Computed values

Ba8CuSi16 in Pm was studied in r2SCAN, where its states at the Fermi level equals 0.16 per eV per atom. C$_{14}$H$_8$ClCuN$_5$O$_4$ in Cc was studied in r2SCAN+rVV10, where its field gradient Vzz (Cu) equals -9.13 ×10²¹ V/m², its field gradient's asymmetry (Cu) equals 0.05, its quadrupole coupling size (Cu) equals 48.6 MHz, its highest NQR line (Cu) equals 24.3 MHz, its field gradient Vzz (Cl) equals -0.44 ×10²¹ V/m² and its field gradient's asymmetry (Cl) equals 0.98. HfMnB$_4$ in Cmmm was studied in r2SCAN, where its largest spin moment within a sphere equals 1.74 μB. Ti$_3$Nb$_3$Sn$_2$ in Pmm2 was studied in r2SCAN, where its mean Bader basin volume (Ti) equals 13.1 Å³, its mean Bader basin volume (Nb) equals 19.2 Å³ and its mean Bader basin volume (Sn) equals 25.3 Å³.